GaAl₄AsSb₄ [R3m], -1.5% (0001) biaxial strain
functional: PET-MAD-S 1.6 (machine-learned potential)
strain-induced change in total energy: 4.604 meV atom⁻¹
average of the two in-plane principal stresses (tension taken as positive): -1.778 GPa

CdLa₃O [Pm3̄m], uniaxial [110] strain of +1%
functional: r2SCAN+D3(BJ)
strain-induced change in total energy: 0.769 meV atom⁻¹
uniaxial stress (+ tensile, − compressive): 0.954 GPa

K₂CdSnS₄ [C2], under uniaxial strain of +1.6% in the [010] direction, other dimensions fixed
functional: SevenNet-l3i5 (machine-learned potential)
strain-induced change in total energy: 0.461 meV atom⁻¹
uniaxial stress (+ tensile, − compressive): 0.307 GPa

B4N2PAs [R3m], -1% uniaxial strain along [0001]
functional: r²SCAN
strain-induced change in total energy: 1.686 meV atom⁻¹
uniaxial stress (+ tensile, − compressive): -5.886 GPa

SrB₂PtO₆ [R3̄], +1% (112̄0) biaxial strain
functional: GGA-PBEsol
strain-induced change in total energy: 1.365 meV atom⁻¹
average of the two in-plane principal stresses (tension taken as positive): 1.905 GPa

Zr₃S₂Se₄ [P3̄m1], -1% (0001) biaxial strain
functional: DFT-LDA
strain-induced change in total energy: 1.815 meV atom⁻¹
average of the two in-plane principal stresses (tension taken as positive): -1.167 GPa

zinc-blende BN, uniaxial [111] strain of -1%
functional: DFT-LDA
strain-induced change in total energy: 2.117 meV atom⁻¹
uniaxial stress (+ tensile, − compressive): -10.58 GPa

2H-WSe2 [P63/mmc], +2.25% shear strain between [1-100] and [11-20]
functional: r2SCAN+rVV10
strain-induced change in total energy: 2.616 meV atom⁻¹
shearing stress (τ): 1.800 GPa

L10 PtMn, under uniaxial strain of +1.6% in the [001] direction, other dimensions fixed
functional: r²SCAN
strain-induced change in total energy: 2.920 meV atom⁻¹
uniaxial stress (+ tensile, − compressive): 3.916 GPa

InAlPAs [P3m1], -3% uniaxial strain along [1-100]
functional: PET-OMat-S (machine-learned potential)
strain-induced change in total energy: 6.445 meV atom⁻¹
uniaxial stress (+ tensile, − compressive): -2.703 GPa

Na3Ag3Sb2 [R-3m], -1% uniaxial strain along [0001]
functional: DFT-LDA
strain-induced change in total energy: 0.380 meV atom⁻¹
uniaxial stress (+ tensile, − compressive): -0.500 GPa

Ba₂CuO₃ [Immm], under biaxial strain of +1.5% in the (001) plane, other dimensions fixed
functional: MACE-MPA-0 (machine-learned potential)
strain-induced change in total energy: 4.059 meV atom⁻¹
average of the two in-plane principal stresses (tension taken as positive): 2.383 GPa

Cu₃VS₃Se [R3m], uniaxial [112̄0] strain of -0.75%
functional: AM05+U
strain-induced change in total energy: 0.187 meV atom⁻¹
uniaxial stress (+ tensile, − compressive): -0.389 GPa

ordered PtS₀.₅Se₀.₅ [P4̄m2], uniaxial [110] strain of -1%
functional: SG4
strain-induced change in total energy: 0.190 meV atom⁻¹
uniaxial stress (+ tensile, − compressive): -0.291 GPa

alpha-quartz GeO₂ [P3₁21], under uniaxial strain of +1.6% in the [11̄00] direction, other dimensions fixed
functional: mBEEF
strain-induced change in total energy: 1.134 meV atom⁻¹
uniaxial stress (+ tensile, − compressive): 0.086 GPa

4H hexagonal Ag, -1% (0001) biaxial strain
functional: GGA-PBEsol
remark: doubtful
strain-induced change in total energy: 2.180 meV atom⁻¹

Zn₄InGaO₇ [P6₃/mmc], under uniaxial strain of +3% in the [11̄00] direction, other dimensions fixed
functional: PET-OMat-S (machine-learned potential)
strain-induced change in total energy: 6.976 meV atom⁻¹
uniaxial stress (+ tensile, − compressive): 5.920 GPa

Cs₅AgCl₄ [I4/mmm], uniaxial [001] strain of -0.8%
functional: GGA-PBEsol
strain-induced change in total energy: 0.248 meV atom⁻¹
uniaxial stress (+ tensile, − compressive): -0.238 GPa

Al₄CO₄ [Cmc2₁], under uniaxial strain of +2% in the [010] direction, other dimensions fixed
functional: GGA-PBEsol
strain-induced change in total energy: 2.533 meV atom⁻¹
uniaxial stress (+ tensile, − compressive): 3.234 GPa

ordered In₀.₅Al₀.₅P [I4̄2d], under biaxial strain of +3% in the (001) plane, other dimensions fixed
functional: r²SCAN
strain-induced change in total energy: 21.39 meV atom⁻¹
average of the two in-plane principal stresses (tension taken as positive): 4.675 GPa

2H-SiC [P6₃mc], sheared by +1.5% between the [11̄00] and [0001] axes
functional: DFT-LDA
strain-induced change in total energy: 1.120 meV atom⁻¹
shearing stress (τ): 2.309 GPa

WSSe [P6̄m2], sheared by +1.2% between the [11̄00] and [0001] axes
functional: rVV10
strain-induced change in total energy: 0.130 meV atom⁻¹
shearing stress (τ): 0.174 GPa

ordered MgS₀.₅Te₀.₅ [R3m], sheared by +3% between the [11̄00] and [0001] axes
functional: GGA-PBEsol
strain-induced change in total energy: 0.819 meV atom⁻¹
shearing stress (τ): 0.320 GPa

Si₃GeSn₂ [P3m1], -0.75% (0001) biaxial strain
functional: r²SCAN
strain-induced change in total energy: 1.495 meV atom⁻¹
average of the two in-plane principal stresses (tension taken as positive): -1.222 GPa

BaLaCuO₄ [I4mm], +2% (001) biaxial strain
functional: MACE-MPA-0 (machine-learned potential)
strain-induced change in total energy: 4.071 meV atom⁻¹
average of the two in-plane principal stresses (tension taken as positive): 1.956 GPa

BeAl₂Te₃Se [P1], under uniaxial strain of +3% in the [100] direction, other dimensions fixed
functional: r²SCAN
strain-induced change in total energy: 4.764 meV atom⁻¹
uniaxial stress (+ tensile, − compressive): 1.820 GPa

ferroelectric orthorhombic ZrO₂, under biaxial strain of +1% in the (010) plane, other dimensions fixed
functional: r²SCAN
strain-induced change in total energy: 3.184 meV atom⁻¹
average of the two in-plane principal stresses (tension taken as positive): 4.351 GPa

Ca3S2Se [P-3m1], -2.4% biaxial strain in the (10-10) plane
functional: PET-MAD-S 1.6 (machine-learned potential)
strain-induced change in total energy: 10.32 meV atom⁻¹
average of the two in-plane principal stresses (tension taken as positive): -2.948 GPa

InGaPSb [R3m], uniaxial [0001] strain of +2.4%
functional: PET-OMat-S (machine-learned potential)
strain-induced change in total energy: 4.152 meV atom⁻¹
uniaxial stress (+ tensile, − compressive): 1.952 GPa

CaPb₂SnTe₄ [P4/mmm], -2.4% (001) biaxial strain
functional: GGA-PBEsol
strain-induced change in total energy: 16.35 meV atom⁻¹
average of the two in-plane principal stresses (tension taken as positive): -3.593 GPa

CsZnTlF₄ [I4mm], under uniaxial strain of +3% in the [001] direction, other dimensions fixed
functional: GGA-PBEsol
strain-induced change in total energy: 1.018 meV atom⁻¹
uniaxial stress (+ tensile, − compressive): 1.021 GPa

CaO₂ [C2/c], uniaxial [010] strain of +2%
functional: r2SCAN+D4
strain-induced change in total energy: 2.032 meV atom⁻¹
uniaxial stress (+ tensile, − compressive): 2.663 GPa